DFT results

At the r2SCAN level, an O atom (bonded to 3 Ga; 3.59 Å from the defect) at an O vacancy holding one H (charge -1; as H on metal; the missing O was bonded to 1 In and 2 Ga; nearest metals In at 1.9 Å, Ga at 2.0 Å, Ga at 2.8 Å, Ga at 3.5 Å and Ga at 3.6 Å) in indium gallium oxide (amorphous, 1 In per 5 Ga) (remark: such values missed their lab check; a learned potential made the glass; it may ionize in a larger cell; metals trap two of the electrons, and in HSE06 such forms are almost never as stable as charge +1) shows a ¹⁷O quadrupolar coupling constant C_Q of 5.22 MHz and a η (EFG) of 0.17.
According to PBEsol, the band of the antisymmetric deformation of SnH3 bonded to Ge (2 modes per cell) at the reacting site after the step SnH4(g) → SnH3* + H* (at neighbouring atoms of two dimers in one row (bare Ge and bare Ge)) on bare silicon (001) surface with a 2×1 reconstruction (cell area 2.4 nm²) (remark: the product may have lower forms) has an intensity-weighted average harmonic wavenumber of 681 cm-1.
According to HSE06 (relaxed in HSE06), F_O in amorphous In-Ga-Zn-O (In:Ga:Zn = 4:2:3) (O site, originally CN = 3 with r(O–In) = 2.05, 2.10, 2.11 Å) (remark: a learned potential made the glass; not checked against measurements; one site in one model) has a Fermi level, counted upwards from the conduction band minimum, at which the ion takes two electrons and parts into a neutral O vacancy and a distant ion (charge +1) of 0.48 eV.
According to ωB97M-V/C-PCM//B3LYP-D4, the aqueous cleavage of the Si-N bond of Si(OSi(OH)3)(OH)2-NHSiH3 (a cluster model of nitride with silica on it) by HF (3 added explicit waters, c(etchant) = 1 mol/L, along the associative path) (remark: this method missed its lab check) has a Gibbs free energy of the reactant complex relative to the separated reactants at 25 °C of 12.4 kJ/mol.
According to HSE06 on r²SCAN+rVV10 geometries, a free-standing (001) film of 6 cation layers cut from tetragonal (P42/nmc) Hf0.5Zr0.5O2 (indexed on a 3.6 × 3.6 × 5.2 Å cell, Hf and Zr in alternate planes, with 2 × (O replaced by NH) on each face per 26 Å² cell) (remark: not checked against measurements; the bare film is only metastable; it may have no barrier to the lower form; only metastable) has a reaction energy ΔE per replacement of O with NH on the pristine film, consuming NH₃ and releasing H₂O (negative if favourable) of 1.104 eV.
At the HSE06+D3(BJ) level, an O vacancy near the interface of amorphous SiO₂ on one-layer MoS₂ (depth 7.5 Å in a-SiO₂ from interface 1, 2-fold Si-coordinated site, E_F = E_V(1L-MoS₂), O₂ molecule as reference) (remark: one site in one model; includes a wider rearrangement of the stack; not converged with the cell's size; not checked against measurements) shows a defect formation energy E_f for q = +2 of 5.89 eV.
At the PBEsol ΔSCF on r²SCAN+rVV10 geometries level, an F atom (in ClF, which has no bond to the surface; bonded to Cl; accepting an H bond from O) of reacted ClF3 (split into ClF (with no bond to the surface) and 2 × F (on Hf)) on amorphous HfO₂ with 6.7 OH groups/nm² (adsorption density 0.84 nm⁻²) (remark: not checked against measurements; one small patch, and a learned potential made the glass; other products may be lower; less sure, as electrons probably drifted into a level that the hole pulls down) shows a F 1s binding energy shift with respect to the mean F bonded to Cl in the free ClF₃ molecule (3 atoms) of -3.57 eV.
According to r²SCAN+rVV10, the etch step (*O)3SiF + ClF3(g) → (*O)2SiF2 + *OClF2 (ClF3 breaking the Si-O back bond) on amorphous SiO₂ with an areal fluorine density of 4.1 atoms/nm² (attack on the 1.64 Å bond of the Si with pre-reaction bonds to F (1.56 Å) and O (1.61, 1.62, 1.64 Å), in a cell of 1.45 nm²) (remark: one patch of a glass that a learned potential made; one site of one small amorphous model; the surface is metastable, as it has a lower form) has a Si-F distance at the transition state (a bond that the reaction forms) of 1.69 Å, a O-Cl distance at the transition state (a bond that the reaction forms) of 2.04 Å, a scissile F–Cl bond length in the transition structure of 2.15 Å and a scissile Si–O bond length in the transition structure of 1.94 Å.
At the optB88-vdW//rev-vdW-DF2 level, the reaction CH3CH2I* → CH2CH2I* + H* on Mo(110) precovered with 5.3 Br per nm² (1.12 nm² cell) (remark: the same calculation in rev-vdW-DF2 missed its lab check on clean surfaces' barriers; the layer rearranges into a higher form than its reference, and a lower one may exist; an adsorbed state may be short-lived; the saddle is mainly another motion than the bond's breaking; further bonds break past the saddle) shows a reverse activation energy relative to the separately adsorbed products of 0.09 eV.
At the ωB97X-D3(BJ) level, the gas-phase protolysis MoCp2Cl2 + CH3OH → Mo(CH3O)Cp2Cl + HCl shows a Mo–O internuclear separation for the new bond in the first-listed product of 2.01 Å, a Mo-O Mayer BO (bond formed, product 1) of 0.84, a Mo Hirshfeld charge (first product) of 0.56 e, a r_H–Cl (new bond in product 2) of 1.28 Å and a H–Cl Mayer bond order in the second product (new bond) of 0.99.
At the r2SCAN level, interstitial Ru diffusion in alpha-quartz germanium dioxide (path: the lowest for long-range travel along one line, charge +1) (remark: not checked against measurements) shows a barrier height for migration of 0.22 eV and an activation volume for migration (positive when the barrier increases with pressure) of 7.4 Å3.
According to HSE06, Si on C's site near the interface of SiO2 on 4H-SiC(1-100) (0.2 Å into the amorphous SiO2 from interface 2, at a site bonded to 1 O + 3 Si) (remark: one site in one model; one charge is only metastable; this method missed its lab check) has an E_opt(-1 → 0) above E_V of 4H-SiC of 2.81 eV, an energy gained by relaxing the defect in charge state 0 from the geometry of charge state -1 of 0.71 eV and a mass-weighted distortion ΔQ (0/-1) of 2.8 amu^½ Å.